Within r2SCAN+rVV10, the ligand transfer F* + Sn(acac)2 → acac* + SnF(acac), which hands acac to a top Al atom (originally bonded to 5 F) on five-coordinate site of α-AlF3(01-12) (1.92 nm² cell) (remark: not checked against measurements) is found to have an energy of the deepest well located, relative to the separated reactants of -4.31 eV and a reaction energy from the most strongly bound state found to the separated products of 2.82 eV. Within r2SCAN on r2SCAN+rVV10 geometries, a surface O atom (bonded to 2 Hf, and to Mo of the adsorbate; 0.1 Å below the adsorbate-free surface's top heavy atom; O-Hf 2.16 to 2.19 Å, O-adsorbate Mo 1.92 Å) beside the adsorbed product of the step O-H* + O-MoO2Cl* → (O)2MoO2* + HCl (earlier: MoO2Cl2 binds at O-H and loses Cl as HCl) on hydroxyl-covered monoclinic HfO2(001) with a bridging OH density of 7.6 × 10¹⁴ cm⁻² (coverage 0.95 per nm²) (remark: the product may have lower forms) is found to have a ground-state q_Bader(O) of -1.22 e and a final-state Bader charge of O, including the core-hole charge of -0.76 e. Within r2SCAN + transition-state theory, interstitial H in amorphous In-Sn oxide (In:Sn = 5:1) (155-atom sample no. 4) (remark: a learned potential made the glass; the activation energy is too high, to judge by measurements on In-Ga-Zn oxides) is found to have a log10 of the defect diffusivity in cm²/s, charge +1, 100 °C of -21.2, a log10 of the defect diffusivity in cm²/s, charge +1, 200 °C of -17.0, a log10 of the defect diffusivity in cm²/s, charge +1, 300 °C of -14.3 and a log10 of the defect diffusivity in cm²/s, charge +1, 400 °C of -12.4. Within r2SCAN molecular dynamics, one impact of a neutral 15 eV Ar atom on monolayer of WSe2 (incident along the normal, aimed at a point 0.1 Å from the highest atom, which is Se, on a line that passes 0.10 Å from Se at the top and 1.81 Å from W 1.7 Å below the top, slab at 0 K, depths below the host's highest atom, negative above it) (remark: one trajectory, not a mean) is found to have a distance from the projectile to the nearest atom at 1.3 fs of 3.89 angstrom, a distance from the projectile to the nearest atom at 8.9 fs of 3.24 angstrom, a distance from the projectile to the nearest atom at 16.6 fs of 2.60 angstrom, a distance from the projectile to the nearest atom at 25 fs of 1.99 angstrom, a distance from the projectile to the nearest atom at 31.4 fs of 1.75 angstrom and a distance from the projectile to the nearest atom at 49.9 fs of 2.65 angstrom. A defect pair of a substitutional oxygen dopant and a substitutional beryllium dopant in cubic carbon (Fd-3m, cubic) (charge -1, spin 1/2, about Cs symmetry, nucleus: C with 4 C at 1.53 to 1.55 Å, 2.32 Å from the atom with the most spin, mean of 2 alike) was studied in r2SCAN on HSE06 geometries (remark: in a test radical the isotropic part was over 25% off the all-electron value), where its isotropic ¹³C hyperfine coupling constant equals 46.9 MHz and its ¹³C anisotropic hyperfine parameter b (A∥ = a + 2b) equals 4.59 MHz. Vanadium replacing zirconium in monoclinic zirconium dioxide (charge 0, spin 1/2, about C1 symmetry, nucleus: O with 3 Zr at 2.07 to 2.17 Å, 2.69 Å from the atom with the most spin) was studied in HSE, where its oxygen-17 hyperfine interaction tensor eigenvalue closest to zero equals -3.59 MHz, its ¹⁷O principal hyperfine coupling constant (middle by magnitude) equals -3.75 MHz, its oxygen-17 hyperfine interaction tensor eigenvalue farthest from zero equals -7.67 MHz and its core-polarisation term of the isotropic ¹⁷O HFCC equals 0.59 MHz. Within LAK on r2SCAN geometries, an O atom (bonded to 2 In and 2 Zn; 2.90 Å from the defect) at an O vacancy with one H 3.4 Å away (charge -1; as H on metal; the missing O was bonded to 1 Ga and 3 Zn; the metals nearest to the vacant site are Zn at 1.5 Å, Ga at 1.6 Å, Zn at 2.8 Å, Zn at 3.3 Å and Zn at 3.4 Å) in amorphous 1:1:2 indium-gallium-zinc oxide (remark: such values missed their lab check; a learned potential made the glass; metals trap two of the electrons, and in HSE06 such forms are almost never as stable as charge +1) is found to have a C_Q(¹⁷O) of 1.86 MHz. Within r2SCAN+rVV10, the etch step (*Ge)GeH3 → *GeH + GeH2(g) (GeH2 leaving; once the site has reacted with 2 H2) on Si0.5Ge0.5(100)(2×1) with two H per dimer (one on each atom) (1.22 nm² cell) (remark: one random arrangement of the alloy; the saddle covers only part of the step) is found to have a zero point correction to the reaction barrier of -0.08 eV. Within optB86b-vdW, a bilayer of H-WSTe (Te-W-S from the bottom) on H-WSTe (S-W-Te from the bottom) midway between AbA BcB and AbA CaC stacking (sites lettered from the bottom, anions in capitals) (remark: not checked against measurements; sensitive to the choice of valence shells) is found to have an energy relative to AbA BcB stacking of 14.62 meV per unit cell and a vdW gap d_vdW (atomic plane to atomic plane) of 3.722 angstrom. Within HSEsol, a defect pair of a hydrogen interstitial defect and magnesium replacing aluminum in rhombohedral LAO (R-3c, rhombohedral) (in its lowest form at each charge) (remark: rough, as the host's stress is far from linear; not checked against measurements) is found to have a pressure coefficient of ε(0/-2) − E_V of 15 meV/GPa and a pressure coefficient of the (0/-2) transition level relative to the conduction band, as depth below the CBM of -26 meV/GPa. Within HSE, a defect pair of a vacant boron site and oxygen replacing nitrogen in h-boron nitride (at the measured lattice, charge -1, spin 1/2, about C2v symmetry, nucleus: B with 3 N at 1.39 to 1.47 Å, 1.39 Å from the atom with the most spin, mean of 2 alike) (remark: in a test radical the isotropic part was over 25% off the all-electron value) is found to have a principal ¹¹B hyperfine coupling constant of smallest magnitude of -1.75 MHz, an intermediate-magnitude principal value of the ¹¹B hyperfine tensor of -9.83 MHz, a largest-magnitude principal value of the ¹¹B hyperfine tensor of -13.6 MHz and a core-polarization contribution to the ¹¹B isotropic hyperfine coupling constant of 1.69 MHz. Within RPBE on rescaled r2SCAN geometries, (111) cleavage with Mg replacing Ir atoms at the fracture plane in cubic iridium (Fm-3m, cubic) (3.91 Mg per nm² or 1 per 4 primitive cells of the plane, neutral cell, cut between atomic planes 2.22 Å apart) (remark: the same calculation in r2SCAN missed its lab check) is found to have a change in relaxed cleavage energy per magnesium atom (energy of segregation from the crystal to the cleaved surface, negative means embrittlement) of -0.25 eV and a relaxed (W_sep − W_sep,pure)/W_sep,pure of -3.7 %. An H atom (neighbours Ga at 1.57 Å (which has 3 O); nearest O at 2.56 and 2.71 Å) at an O vacancy holding one H (charge -1; as H on metal; the missing O was bonded to 2 In, 1 Ga and 1 Zn; nearest metals In at 1.7 Å, Ga at 2.0 Å, In at 2.4 Å, Zn at 2.7 Å and Zn at 3.4 Å) in low-density non-crystalline InGaZnO4 (mass density 4.75 g/cm³) was studied in r²SCAN (remark: such values missed their lab check, which had only other elements; a learned potential made the glass; it may ionize in a larger cell; metals trap two of the electrons, and in HSE06 such forms are almost never as stable as charge +1), where its NQCC C_Q for ²H equals 0.067 MHz and its electric field gradient asymmetry parameter equals 0.10. Within r2SCAN on r2SCAN+rVV10 geometries, a Mg atom (bonded to 10 C, and to O of the surface) of intact adsorbed MgCp2 on β-Si3N4(0001) with 6.0 OH and 6.0 NH per nm² (coverage 0.67 per nm²) (remark: the surface is metastable, as it has a lower form) is found to have a ground-state q_Bader(Mg) of 1.68 e, a final-state Bader charge of Mg, including the core-hole charge of 2.15 e and a change in adsorbate Bader electron population from the ground state to the core-hole state (overestimates electron transfer) of 0.10. Within B3LYP-D4/C-PCM, the aqueous SiF3-C(SiH3)3 + HF reaction (Si-C cleavage, SiC or SiCO cluster model) (3 further explicit waters, etchant at 1 mol/L, associative path) (remark: this method missed its lab check) is found to have a Gibbs free energy rise ΔG (25 °C, between the two barrier-defining points of ωB97M-V) of 159.0 kJ mol⁻¹. perovskite SrTiO3 with 2 Na substituting for Sr and 1 O vacancy per 8 formula units (lowest arrangement found, stress-free, space group Pm, pseudocubic axes a ≤ b ≤ c) was studied in LDA (remark: not checked against measurements; the cell is polar, so this may be a frozen ferroelectric's response; its symmetry isn't settled; omits the quantum motion that keeps real SrTiO3 non-polar; includes local shifts around the defects), where its polarization estimated from nominal ionic charges equals 7.5 μC/cm2. Within G0W0@ωB97X-D3(BJ)//ωB97X-D3(BJ), gaseous Ge(allyl)Me3 (name: (allyl)trimethylgermane) is found to have a binding energy of occupied level 1 counted down from the HOMO, degenerate levels counted once of 9.0 eV, a binding energy of occupied level 2 counted down from the HOMO, degenerate levels counted once of 10.5 eV, a binding energy of occupied level 3 counted down from the HOMO, degenerate levels counted once of 11.3 eV, a binding energy of occupied level 4 counted down from the HOMO, degenerate levels counted once of 12.5 eV, a binding energy of occupied level 5 counted down from the HOMO, degenerate levels counted once of 13.2 eV and a binding energy of occupied level 6 counted down from the HOMO, degenerate levels counted once of 13.8 eV. An O atom (bonded to 2 In and 1 Zn; to 3 In and 1 Zn without the defect; 3.92 Å from the defect) at interstitial H (charge +1; as a hydroxyl; nearest metals Zn at 2.3 Å, Zn at 2.4 Å, In at 2.7 Å, Zn at 2.9 Å and In at 2.9 Å) in amorphous In-Zn oxide (In:Zn = 2:1) was studied in LAK on r2SCAN geometries (remark: such values missed their lab check; a learned potential made the glass), where its C_Q(¹⁷O) equals 2.40 MHz. Within r²SCAN, interstitial helium (He_{i}) diffusion in orthorhombic zirconium disilicide (Cmcm, orthorhombic) (remark: not checked against measurements; reaching this path from the most stable site may cost more) is found to have an E_m in the (010) plane (w/o ZPE) of 1.47 eV and a (010) in-plane migration barrier with zero-point correction of 1.41 eV. Within r2SCAN+rVV10, the reaction H2O → OH* + H* (dissociative adsorption) on bare GaAs(110) facet (1.35 nm² cell) (remark: not checked against measurements) is found to have a pre-reaction adsorption energy, negative when bound of -0.97 eV, an energy of reaction, from isolated reactants to product of -0.06 eV and an energy of reaction from isolated reactants to product, at the best site identified of -0.54 eV. Within HSE, osmium replacing gallium in zinc-blende gallium(III) phosphide (charge 0, spin 1/2, about C3v symmetry, nucleus: P with 1 Os at 2.27 Å and 3 Ga at 2.37 to 2.40 Å, 2.27 Å from the atom with the most spin, mean of 3 alike) is found to have a local spin population from Voronoi analysis of 0.036 electrons, a spin-up minus spin-down s occupation in the atom's PAW sphere of -0.001 electrons, a site-projected net spin of p character (PAW sphere) of -0.003 electrons and an integrated d spin density inside the atomic PAW sphere of 0.010 electrons. Within RPBE at r2SCAN's lattice, a defect pair of a fluorine interstitial defect and scandium replacing silicon in 4H-silicon carbide (P63mc, hexagonal) (4H polytype, charge -2, Cs symmetry, local vibrational mode: the 2nd highest of 4, mostly of atoms other than the defect's F) is found to have a harmonic vibrational frequency of 1039 cm-1. Within HSE, interstitial H near the interface of HfO2 on Si(001) (0.5 Å into the Si from interface 2, the lower (001) face of Si against HfO2, bonded to 1 O at charge +1, bonded to 2 Hf at charge -1) (remark: one site in one model; one charge is only metastable; its depth differs with its charge; this method missed its lab check; includes rebonding) is found to have a vertical charge transition level above the Si VBM (charge 0 → -1) of 0.90 eV, an E_relax after vertical transition (0 → -1) of 1.44 eV and a mass-weighted structural difference between the equilibrium geometries in charge states 0 and -1 of 25.2 amu^½ Å. B_Si close to the Si3N4–Si(001) interface (0.7 Å into the Si from interface 1) was studied in HSE (remark: one site in one model; includes a wider rearrangement of the stack; this method missed its lab check), where its (+1/0) charge transition level above the Si VBM equals 0.36 eV and its (0/-1) charge transition level above the Si VBM equals 0.56 eV.